Computed values

Within r2SCAN+U, CeNi(BO3)2 in R-3 is found to have a calculated least direct gap of 1.66 eV. Within r2SCAN, Fr2NiH6 in Fm-3m is found to have a calculated least direct gap of 3.83 eV, a calculated band gap with spin-orbit coupling of 3.68 eV and a calculated least direct gap with spin-orbit coupling of 3.68 eV. MgMnI4 in R-3m was studied in HSE06, where its calculated least direct gap equals 4.10 eV and its calculated band gap with spin-orbit coupling equals 2.97 eV. BaLaCdNbO6 in P1 was studied in r2SCAN, where its calculated least direct gap equals 3.70 eV.